Computed values

According to hybrid DFT (HSE06), lithium- and hafnium-codoped wurtzite AlN, with 2.08% and 4.17% of cation sites occupied, respectively (stress-free, one quasi-random Al45Hf2LiN48 cell, single domain) (remark: not checked against measurements) has an elastic modulus C11 of 380 GPa, an elastic modulus C12 of 139 GPa, an elastic modulus C13 of 114 GPa, an elastic modulus C33 of 335 GPa and an elastic modulus C44 of 116 GPa.